Calculated properties

crystal & symmetry & experiment & method & formation energy per atom [eV per atom] \\
\hline
BaMgGa & Pnma, #62 & - & r2SCAN meta-GGA & -0.3 \\
ScSbO$_{3}$ & R-3, #148 & - & r2SCAN meta-GGA & -2.6 \\
YBiH$_{2}$ & P6$_{3}$/mmc, #194 & - & r2SCAN meta-GGA & -0.5 \\
ScBC & P-6m2, #187 & - & r2SCAN meta-GGA & -0.7 \\
BaCaTe$_{2}$S$_{6}$ & R3, #146 & - & r2SCAN meta-GGA & -1.0 \\
BaSbO3Br & R-3 & - & r2SCAN meta-GGA & -2.2 \\
MgCl2 & Pnnm & MgCl2 (hexagonal, R-3m): formation enthalpy -641.3 kJ/mol (298 K) & r²SCAN+rVV10 & -2.2 \\
LiCaF$_{3}$ & R3c, #161 & - & r2SCAN meta-GGA & -3.7 \\
NiCuAl$_{2}$ & Fm-3m, #225 & - & r2SCAN meta-GGA & -0.5 \\
FeCoAl$_{2}$ & P4/mmm, #123 & - & r2SCAN meta-GGA & -0.4 \\
MgInCl3 & R-3 & - & vdW-DF3-opt2 & -1.6 \\
SrPb$_{2}$Cl$_{6}$ & P-62m, #189 & - & r²SCAN+rVV10 & -1.9 \\
Li2Be2Se3 & R-3m & - & HSE06+D3 & -1.0 \\
AgBiO$_{2}$ & R-3m, #166 & - & r2SCAN meta-GGA & -0.8 \\
Cs2InBiH2 & Imm2 & - & r2SCAN meta-GGA & -0.4 \\
YbPtGa$_{2}$ & Cmcm, #63 & - & r2SCAN meta-GGA & -0.9 \\